Computed values

SrCa2TeO6 in No. 148 / r2SCAN shifted to the HSE06 gap / refractive index at 589 nm (across c): 1.82 / refractive index at 589 nm (along c): 1.81
Ba4Mg6F19 in No. 197 / r2SCAN / mean Bader basin volume (Ba): 25.9 Å³ / mean Bader basin volume (Mg): 4.4 Å³ / mean Bader basin volume (F): 15.4 Å³
Sr2Pd2Au in Immm / r2SCAN / quadrupole coupling size (Pd): 221 MHz / highest NQR line (Pd): 63.6 MHz
Li3NdSb2 in No. 164 / r2SCAN (remark: 4f levels left out) / theoretical band gap with spin-orbit coupling: 0.00 eV
Y2PtAgAl4 in No. 38 / r2SCAN / plasma frequency: 3.29 eV / rms Fermi velocity: 5.43 ×10⁵ m/s / resistivity times mean free path: 27.3 ×10⁻¹⁶ Ω m² / lowest plasma frequency: 2.25 eV / highest plasma frequency: 3.92 eV / resistivity times mean free path along best axis: 19.4 ×10⁻¹⁶ Ω m²
NbRhPdCu in No. 119 / r2SCAN / interband ε2 (3 eV): 22 / interband ε2 (5 eV): 9.0
Ca5In2As6 in No. 55 / r2SCAN+rVV10 / energy of formation: -1.1 eV/atom
Sc3Zr2Al3 in No. 71 / r2SCAN / electrons per atom (filled shells, Sc 3d): 1.9 / band centre from the Fermi level (filled shells, Sc 3d): -1.48 eV / electrons per atom (filled shells, Zr 4d): 3.2 / band centre from the Fermi level (filled shells, Zr 4d): -1.34 eV / electrons per atom (filled shells, Al 3p): 2.5 / band centre from the Fermi level (filled shells, Al 3p): -2.22 eV
Y3Ir2Si2 in No. 63 / r2SCAN / elastic constant (C11): 234 GPa / elastic constant (C12): 82.1 GPa / elastic constant (C13): 103 GPa / elastic constant (C22): 193 GPa / elastic constant (C23): 81.6 GPa / elastic constant (C33): 185 GPa
NaAgPuS3 in No. 11 / r2SCAN / hole mass (at 7° from [101]): 0.76 m_e / hole mass (along b): 1.2 m_e / hole mass (at 21° from a): 7.0 m_e
Mg2AgZn in Pmmm / r2SCAN / mean Bader basin volume (Mg): 6.3 Å³ / mean Bader basin volume (Ag): 30.0 Å³ / mean Bader basin volume (Zn): 28.1 Å³
Co6NiRh in No. 187 / r2SCAN / bulk modulus: 228 GPa
LaIrPdGe2 in No. 129 / r2SCAN / plasma frequency: 4.17 eV / rms Fermi velocity: 5.84 ×10⁵ m/s / resistivity times mean free path: 17.2 ×10⁻¹⁶ Ω m² / lowest plasma frequency: 2.58 eV / highest plasma frequency: 4.77 eV / resistivity times mean free path along best axis: 13.0 ×10⁻¹⁶ Ω m²
Cu3Sn4 in No. 12 / r2SCAN / permittivity at 633 nm (ε1): -25 / permittivity at 633 nm (ε2): 24
CuZnAs2O7 in No. 14 / r2SCAN+U / mean Bader charge (Cu): 1.33 e / mean Bader charge (Zn): 1.46 e / mean Bader charge (As): 2.87 e / mean Bader charge (O): -1.22 e
SrNi2Ga3 in No. 63 / r2SCAN / volume: 17 Å³/atom